Simulation summary

Task: estimate the DFT (r2SCAN) result for La2Ir2In (C2/c, monoclinic).
Answer: electric field gradient V_zz at Ir 28.0 ×10²¹ V/m² and quadrupole asymmetry parameter for iridium 0.69

Q: What does DFT (r2SCAN) give for MgAuGa (Pnma, orthorhombic)?
A: The electric field gradient V_zz at Au is 20.3 ×10²¹ V/m² and the quadrupole asymmetry parameter for gold is 0.59.

Task: estimate the DFT (r2SCAN) result for Ir2Zn2Ga (P4/mbm, tetragonal).
Answer: electric field gradient V_zz at Ir -0.67 ×10²¹ V/m², quadrupole asymmetry parameter for iridium 0.73, magnitude of the Ir quadrupole coupling constant 13.2 MHz and highest ν_NQR(Ir) 7.14 MHz

Q: What does DFT (r2SCAN) give for CaPtAl2 (Cmcm)?
A: The electric field gradient V_zz at Pt is 17.1 ×10²¹ V/m² and the quadrupole asymmetry parameter for platinum is 0.31.

Q: What does r2SCAN+rVV10 give for Hg2SnBr2 (R-3m, rhombohedral)?
A: The electric field gradient V_zz at Hg is -2.76 ×10²¹ V/m², the quadrupole asymmetry parameter for mercury is 0.00, the magnitude of the Hg quadrupole coupling constant is 25.8 MHz and the highest ν_NQR(Hg) is 12.9 MHz.

Task: estimate the DFT (r2SCAN) result for TlIrF6 (R-3).
Answer: electric field gradient V_zz at Ir 40.2 ×10²¹ V/m², quadrupole asymmetry parameter for iridium 0.09, magnitude of the Ir quadrupole coupling constant 794 MHz and highest ν_NQR(Ir) 398 MHz

Q: What does DFT (r2SCAN) give for HfTaMn2Ir2Al2 (P-4m2, tetragonal)?
A: The electric field gradient V_zz at Hf is -1.55 ×10²¹ V/m², the quadrupole asymmetry parameter for hafnium is 0.14, the magnitude of the Hf quadrupole coupling constant is 127 MHz, the highest ν_NQR(Hf) is 27.1 MHz and the quadrupole asymmetry parameter for tantalum is 0.69.

Q: What does DFT (r2SCAN) give for IrPtSn2 (P-3m1, trigonal)?
A: The electric field gradient V_zz at Ir is -24.5 ×10²¹ V/m², the quadrupole asymmetry parameter for iridium is 0.00, the magnitude of the Ir quadrupole coupling constant is 483 MHz, the highest ν_NQR(Ir) is 242 MHz, the electric field gradient V_zz at Pt is -30.2 ×10²¹ V/m² and the quadrupole asymmetry parameter for platinum is 0.00.